α-quartz germanium dioxide, Rh incorporated on the Ge sublattice, doped with 16.7% rhodium by HSE12 => calculated widest gap near the Fermi level 3.176 eV, calculated gap between filled and empty levels 3.176 eV, net spin moment of the cell 1 μB, largest spin moment on one atom 0.661 μB [observed: undoped GeO2 (hexagonal, quartz type, P3121): band gap 6.6 eV]
tetragonal SnGeSi2O8 [P-4], neutral antisite Ge on the Si sublattice, calculated in a cell of 24 atoms by HISS => calculated widest gap near the Fermi level 6.567 eV, calculated gap between filled and empty levels 6.567 eV
orthorhombic scandium indium aluminum nitride (Sc5In2AlN8) [C222], C incorporated on the N sublattice (next to 1 Al, 1 In and 4 Sc), site fraction 1/16 by GGA-PBEsol => calculated widest gap near the Fermi level 0.791 eV, calculated gap between filled and empty levels 0.000 eV
orthorhombic magnesium zinc oxide (MgZnO2) [Pmma], Hg incorporated on the Zn sublattice (site 1 of 2), site fraction 1/8 by B3PW91 => calculated widest gap near the Fermi level 3.481 eV, calculated gap between filled and empty levels 3.481 eV [observed: Mg0.5Zn0.5O (alloy): band gap 4.5 eV (film)]